Calculated properties

DFT (r2SCAN) predicts that carbon on the silicon sublattice at the Si core of a basal 30° Shockley partial in SiC (space group P63mc) (4H polytype, Burgers vector 1/3⟨1-100⟩, line along ⟨11-20⟩, glide plane (0001), core structure: glide set, with its core atoms paired along the line, one defect per 12.3 Å of line) has a nearest-neighbor distance of C at the dislocation core, charge state 0 of 1.61 Å, a Loewdin partial charge of the carbon atom at the dislocation core, for overall defect charge 0 of -0.14 e, a distance r from the core center, most stable site, charge state 0 of 0.5 Å and a ΔV/V (Voronoi) of its most favorable site in the clean core (q = 0) of 11.6 %.